Formula; Symmetry; System; Theory; Remark; Result
MgBeTe2; I-42d; -; r²SCAN+rVV10 and r²SCAN; -; "electron polaron coupling constant α 0.485; electron-polaron binding energy Eb 21 meV; polaronic electron mass 0.40 mₑ; dimensionless Fröhlich hole–phonon coupling constant 0.639; binding energy of the hole polaron 28 meV; mean polar LO phonon energy 43 meV"
La2O2Te; No. 139; Te 3d core level, reference: NiTe2, in space group 164; r2SCAN; -; "EB measured from E_VBM 571.48 eV; core-electron binding energy shift (ΔCEBE) -1.14 eV; initial-state contribution to the core-level shift -2.30 eV; screening contribution to the core-level shift 1.16 eV"
InB4O7; No. 31; -; r2SCAN; -; "ω_max 1319 cm-1; mean phonon frequency 636 cm-1; Debye temperature θD from the average phonon frequency 1219 K; maximum phonon gap 0 cm-1; ZPVE 118.2 meV per atom; specific heat at constant volume at 298 K 0.571 kJ/(kg K)"
Na4WO5; No. 2; -; r2SCAN; without LO-TO splitting; maximum zone-center phonon frequency (no LO-TO splitting) 791 cm-1
SbSeI; No. 62; mobile electrons; HSE06 + spin-orbit coupling; -; "S (600 K, doping 1e+18 cm⁻³) -583 uV/K; S (600 K, doping 1e+19 cm⁻³) -385 uV/K; S (600 K, doping 1e+20 cm⁻³) -194 uV/K; S (600 K, doping 1e+21 cm⁻³) -42 uV/K"
SmMgPd; No. 189; -; r2SCAN; -; "resistivity at 300 K with current parallel to a 75 μΩ·cm; c-axis resistivity at 300 K 45 μΩ·cm"
MnHf(SO4)3; R3c; -; r²SCAN+U; -; B 61 GPa
ZnO; P3m1; -; r2SCAN; -; "spontaneous polarization Ps 87.6 μC cm⁻²; barrier height for polarisation switching, upper bound 160 meV per atom; polar double-well depth (upper bound) 125 meV per atom; upper bound on the ideal switching field 98.8 MV/cm; energy of the nonpolar reference structure relative to the polar phase 125 meV per atom"
Ti5Al2C3; R-3m; -; r2SCAN; -; "root-mean-square displacement of titanium along the c axis at 298 K 0.053 Å; r.m.s. amplitude of thermal vibration of Ti transverse to the c-axis at T = 298 K 0.053 Å; root-mean-square displacement of aluminum along the c axis at 298 K 0.064 Å; r.m.s. amplitude of thermal vibration of Al transverse to the c-axis at T = 298 K 0.096 Å; root-mean-square displacement of carbon along the c axis at 298 K 0.065 Å; r.m.s. amplitude of thermal vibration of C transverse to the c-axis at T = 298 K 0.058 Å"
K2MnU3O11; No. 167; at a temperature of 300 K; r²SCAN+U; -; "phonon frequency below which 50% of the heat is carried for a grain size of 100 nm 55 cm-1; phonon frequency below which 90% of the heat is carried for a grain size of 100 nm 501 cm-1"
Hf2RuPdSb2; No. 122; mobile electrons; r²SCAN + spin-orbit coupling; The undoped crystal's own electrons and holes change the coefficient by 10 μV/K or more up to 10¹⁹ per cm³ at 900 K, and the second set's often at heavier doping and lower temperature too. Those values hang on the gap, and on giving electrons and holes the same relaxation time. HSE06 gives these bands a gap of 1.12 eV; "S (900 K, doping 1e+18 cm⁻³) -251 uV/K; S (900 K, doping 1e+19 cm⁻³) -466 uV/K; S (900 K, doping 1e+20 cm⁻³) -283 uV/K; S (900 K, doping 1e+21 cm⁻³) -118 uV/K"
orthorhombic YF3; -; at a temperature of 300 K; r2SCAN; -; "median MFP of heat-carrying phonons 11 nm; median velocity of the phonons responsible for heat conduction 3.3 km/s; median phonon lifetime (heat-carrying modes) 3.4 ps"